Calculated properties

crystal, case, functional, remark, principal ¹⁷⁷Hf hyperfine value (smallest in size) [MHz], principal ¹⁷⁷Hf hyperfine value (middle in size) [MHz], principal ¹⁷⁷Hf hyperfine value (largest in size) [MHz]
ferroelectric orthorhombic hafnium dioxide, "F on the O site complexed with F on the O site (F_O–F_O), charge +1, spin 1/2, on the O site with 3 Hf at a mean 2.10 Å and the O site with 3 Hf at a mean 2.10 Å, about C1 symmetry, nucleus: Hf with 7 O at 2.07 to 2.25 Å, 3.18 Å from the atom with the most spin", hybrid DFT (HSE06), "hardly checked against measurements for such a metal; this charge is never the stable one; the electron may be partly the host's own; the orbital term is left out, and may be large; the isotropic part lacks core polarization", 7.41, -14.3, -18.6